Simulation summary

gaseous Te(OH)(OiPr), name: hydroxo(isopropoxo)tellurium by ωB97X-D3(BJ) -> min. Te-O distance (centre to ligand) 1.930 Å, max. central atom-ligand distance d(Te-O) 1.951 Å, O–Te–O interatomic angle 99 deg
gaseous TeO(OH)2⁻, doublet, anion of: dihydroxooxotellurium by ωB97X-D3(BJ) -> min. Te-O distance (centre to ligand) 1.823 Å, max. central atom-ligand distance d(Te-O) 2.101 Å, minimum O-Te-O angle 90 deg, maximum bond angle θ(O-Te-O) 179 deg